Computed values

PBEsol gives tungsten incorporated on the antimony sublattice in PbSb2O6 (lead metaantimonate) (P-31m) (1 in 12) (remark: doubtful: the moment doesn't fit the electron count, so bands are partly filled on this k-mesh) a net spin magnetisation per cell of 0.778 μB and a max. atomic spin moment ms of 0.224 μB.
PBE+D3(BJ) predicts that a neutral molybdenum antisite on the vanadium site in MoVS2Te2 (P3m1) (24-atom cell) has a net spin magnetisation per cell of 1.679 μB and a max. atomic spin moment ms of 0.415 μB.
PBEsol predicts that nitrogen incorporated on the oxygen sublattice in ZrO2 (zirconium dioxide) (P4_2/nmc) (1 in 16) has a net spin magnetisation per cell of 0.999 μB and a max. atomic spin moment ms of 0.487 μB.
r²SCAN+D4 gives a neutral tellurium antisite on the mercury site (site 1 of 2) in ZnCd2Hg3S3Te3 (Cm) (36-atom cell) a net spin magnetisation per cell of 0.000 μB and a max. atomic spin moment ms of 0.000 μB.
r²SCAN predicts that a neutral aluminum antisite on the phosphorus site (site 2 of 2) in Al6P2AsSb3 (Pmm2) (24-atom cell) (remark: doubtful: the moment doesn't fit the electron count, so bands are partly filled on this k-mesh) has a net spin magnetisation per cell of 1.5 μB and a max. atomic spin moment ms of 0.195 μB.
PBEsol predicts that bismuth incorporated on the tellurium sublattice in MgCd2ZnTe4 (I-4) (6.25% Bi) (remark: doubtful) has a net spin magnetisation per cell of 1.002 μB and a max. atomic spin moment ms of 0.256 μB.
rev-vdW-DF2 predicts that Fe substituting for Mo in 2H-MoTe2 (P63/mmc) (under -2% of biaxial strain in the (0001) plane, 1 in 8) has a net spin magnetisation per cell of 2.004 μB and a max. atomic spin moment ms of 1.900 μB.
PBEsol gives a neutral nitrogen interstitial in ScGaAl2N4 (Pm) (32-atom cell) a net spin magnetisation per cell of 1 μB and a max. atomic spin moment ms of 0.189 μB.